With RPBE, we obtain for the C-doped Σ5 (001) twist grain boundary of fcc Cu (solute coverage 1.56 atoms/nm²) (remark: the same calculation in r2SCAN missed its lab check) a lowest segregation energy E_seg,min with respect to the most stable solute site in bulk Cu (negative if bound) of -0.60 eV.